Simulation summary

Calculations on the arsenic-vacancy pair (As_Si–V_Si) in 4H-SiC (4H polytype, charge -2, spin 1/2, on the quasi-cubic site of Si and the quasi-cubic site of Si, about C1 symmetry, nucleus: C with 3 Si at 1.83 to 1.84 Å, with the most spin) with DFT-HSE06 yield an A(¹³C) principal value (smallest in magnitude) of 55.6 MHz, an intermediate-magnitude principal value of the ¹³C hyperfine tensor of 55.8 MHz, an A(¹³C) principal value (largest in magnitude) of 232 MHz and a core-polarization contribution to the ¹³C isotropic hyperfine coupling constant of -67.5 MHz.
With DFT-HSE06, we obtain for an oxygen substitutional (O_C) in diamond (C) (charge -1, spin 1/2, about Cs symmetry, nucleus: C with 4 C at 1.49 to 1.55 Å, 1.49 Å from the atom with the most spin) an A(¹³C) principal value (smallest in magnitude) of -18.2 MHz, an intermediate-magnitude principal value of the ¹³C hyperfine tensor of -20.6 MHz, an A(¹³C) principal value (largest in magnitude) of -21.7 MHz and a core-polarization contribution to the ¹³C isotropic hyperfine coupling constant of 2.59 MHz.